crystal & symmetry & system & theory & remark & result \\
\hline
NbSi$_2$ & P6$_2$22 & Ti-on-Nb substitution (Ti$_{\mathrm{Nb}}$) & DFT (r2SCAN) & not checked against measurements & ΔE$_f$ relative to the most stable Ti site (Nb-rich limit set by E$_f$ = 0 for a native defect) 1.03 eV; ΔE$_f$ relative to the most stable Ti site (Si-rich limit set by E$_f$ = 0 for a native defect) 0.00 eV; relative formation energy of Ti (most stable site = 0) at chemical potentials midway between the two limits 0.00 eV \\
ZrSi$_2$ & Cmcm & substitutional Ti (Ti_Si) in the off-centre configuration, 4c silicon site, first neighbor another silicon atom 2.39 Å away & RPBE & not checked against measurements & ΔE$_f$ relative to the most stable Ti site (Zr-rich limit set by E$_f$ = 0 for a native defect) 0.00 eV; ΔE$_f$ relative to the most stable Ti site (Si-rich limit set by E$_f$ = 0 for a native defect) 4.04 eV; relative formation energy of Ti (most stable site = 0) at chemical potentials midway between the two limits 1.82 eV \\
RhSi & Pnma & Ti-on-Rh substitution (Ti$_{\mathrm{Rh}}$) & RPBE & not checked against measurements & ΔE$_f$ relative to the most stable Ti site (Rh-rich limit set by E$_f$ = 0 for a native defect) 3.10 eV; ΔE$_f$ relative to the most stable Ti site (Si-rich limit set by E$_f$ = 0 for a native defect) 0.00 eV; relative formation energy of Ti (most stable site = 0) at chemical potentials midway between the two limits 0.26 eV \\
RhAl & Pm-3m & Ti on Al's site & DFT (r2SCAN) & not checked against measurements & ΔE$_f$ relative to the most stable Ti site (Rh-rich limit set by E$_f$ = 0 for a native defect) 0.00 eV; ΔE$_f$ relative to the most stable Ti site (Al-rich limit set by E$_f$ = 0 for a native defect) 0.00 eV; relative formation energy of Ti (most stable site = 0) at chemical potentials midway between the two limits 0.00 eV \\
VSi2 & P6222 & Ti on Si's site & RPBE & not checked against measurements & ΔE$_f$ relative to the most stable Ti site (V-rich limit set by E$_f$ = 0 for a native defect) 0.00 eV; ΔE$_f$ relative to the most stable Ti site (Si-rich limit set by E$_f$ = 0 for a native defect) 4.74 eV; relative formation energy of Ti (most stable site = 0) at chemical potentials midway between the two limits 2.31 eV \\
Mo3Al & Pm-3n & Ti on Al's site & DFT (PBEsol) & not checked against measurements & ΔE$_f$ relative to the most stable Ti site (Mo-rich limit set by E$_f$ = 0 for a native defect) 0.00 eV; ΔE$_f$ relative to the most stable Ti site (Al-rich limit set by E$_f$ = 0 for a native defect) 2.08 eV; relative formation energy of Ti (most stable site = 0) at chemical potentials midway between the two limits 0.72 eV \\